Simulation summary

r²SCAN+rVV10 run on Ca2YAgAsBr5 (space group No. 164) finished: bulk modulus B_0 = 22 GPa
DFT-r2SCAN run on cobalt titanium selenide (CoTi2Se4) (space group No. 12) finished: bulk modulus B_0 = 71 GPa
DFT-r2SCAN run on manganese scandium nitride (Mn4ScN5) (space group No. 87) finished: bulk modulus B_0 = 203 GPa
r²SCAN+rVV10 run on ZrSbPS2 (space group No. 160) finished: bulk modulus B_0 = 30 GPa
DFT-r2SCAN run on Ag2BiCuAl4O12 (space group No. 2) finished: bulk modulus B_0 = 212 GPa
DFT-r2SCAN run on Gd10Lu3Sc3O24 (space group R3) finished: bulk modulus B_0 = 149 GPa
r²SCAN+rVV10 run on monoclinic Sr2ZnWO6 finished: bulk modulus B_0 = 156 GPa
DFT-r2SCAN run on Ta-Rh-Pt compound Ta4RhPt7 (space group No. 5) finished: bulk modulus B_0 = 274 GPa
DFT-r2SCAN run on Zr-Zn-Sn compound Zr5ZnSn3 (space group No. 193) finished: bulk modulus B_0 = 115 GPa
DFT-r2SCAN run on MgZnAl4As4Te2 (space group Pmc21) finished: bulk modulus B_0 = 62 GPa
DFT-r2SCAN run on strontium magnesium hafnium sulfide (SrMgHf2S6) (space group No. 12) finished: bulk modulus B_0 = 45 GPa
DFT-r2SCAN run on Co2TaAl (space group Fm-3m) finished: bulk modulus B_0 = 215 GPa